DFT results

Task: estimate the SevenNet-l3i5 (machine-learned potential) result for TaNbAsP (Pmm2) ((001) in-plane biaxial strain of -2%).
Answer: lowest ω_opt(Γ) (< 0 if imaginary) 60.56 cm-1

Q: What does PET-OMat-S (machine-learned potential) give for RbBrF6 (R-3m) ((10-10) in-plane biaxial strain of +1.5%)?
A: The lowest ω_opt(Γ) (< 0 if imaginary) is -64.70 cm-1.

Task: estimate the CHGNet 0.3.0 (machine-learned potential) result for WPt5 (P-62m).
Answer: lowest ω_opt(Γ) (< 0 if imaginary) 63.85 cm-1

Q: What does vdW-DF2 give for NiAs-type BaO ((10-10) in-plane biaxial strain of -2%)?
A: The lowest ω_opt(Γ) (< 0 if imaginary) is 79.06 cm-1.

Task: estimate the LDA result for Ca3CoC4 (C2/m).
Answer: lowest ω_opt(Γ) (< 0 if imaginary) 78.83 cm-1

Task: estimate the BEEF-vdW result for VNb2 (I4/mmm) (lattice fixed to that of VMo2).
Answer: lowest ω_opt(Γ) (< 0 if imaginary) 193.5 cm-1

Task: estimate the r2SCAN result for KLu2FeO6 (R-3).
Answer: lowest ω_opt(Γ) (< 0 if imaginary) 74.65 cm-1

Task: estimate the HSE06 result for TiVSi (P4/nmm).
Answer: lowest ω_opt(Γ) (< 0 if imaginary) 171.7 cm-1

Q: What does r2SCAN give for ilmenite-type ZnSnO3 (ε = +3.6% along [0001], all other strain components zero)?
A: The lowest ω_opt(Γ) (< 0 if imaginary) is 100.5 cm-1.

Q: What does r2SCAN give for AgBC4N4 (P-43m) (ε = -3% along [001], all other strain components zero)?
A: The lowest ω_opt(Γ) (< 0 if imaginary) is -32.51 cm-1, the ⟨ε_∞⟩ is 2.505, the directionally averaged long-wavelength refractive index is 1.583 and the birefringence Δn (n_e − n_o) is -0.014.

Task: estimate the PBEsol result for HfCuAg3Zn (R3m).
Answer: lowest ω_opt(Γ) (< 0 if imaginary) -43.13 cm-1

Task: estimate the PBEsol result for YFe2P2 (I4/mmm).
Answer: lowest ω_opt(Γ) (< 0 if imaginary) 168.8 cm-1